According to r2SCAN+rVV10, cleavage on the (0001) plane of bismuth selenide (Bi2Se3) (R-3m) (tetradymite structure, cleaved between atomic planes 2.80 Å apart, Se-terminated on both sides) has a longitudinal modulus along the plane normal of 36 GPa.